First-principles data

Within r²SCAN, SrMg2Sn2 (space group P4/nmm) is found to have a Sr 4d partial density of states at the Fermi level per eV per Sr atom of 0.14, a Sn 5s partial density of states at the Fermi level per eV per Sn atom of 0.034 and a Sn 5p partial density of states at the Fermi level per eV per Sn atom of 0.28.
RhSbO4 (space group Imma) was studied in HSE06, where its computed minimum direct band gap equals 3.50 eV, its computed energy gap including spin-orbit interaction equals 3.30 eV and its computed smallest direct gap including spin–orbit coupling (SOC) equals 3.49 eV.
InTiF5 (space group Immm) was studied in r2SCAN+U, where its Ti–F nearest-neighbor distance equals 1.84 angstrom and its In–F nearest-neighbor distance equals 2.64 angstrom.
KRh(SeO4)2 (space group R-3) was studied in r²SCAN, where its E_f equals -1.0 eV atom⁻¹.